DFT results

r2SCAN+rVV10 gives the band of the O-H stretch of hydrogen-bonded OH bonded to Si (the higher in wavenumber of 2 such; one mode per cell) at the reacting site after the step O-H* + RuCpEt(CO)2 → O-Ru(C5H5)(CO)2* + C2H6 on hydroxylated α-cristobalite SiO2(101) (single silanols, 4.9 OH/nm²) (1.6 nm² cell) (remark: not checked against measurements; the product may have lower forms) an IR band intensity per simulation cell (electric field along the surface normal) of 5.6 km/mol.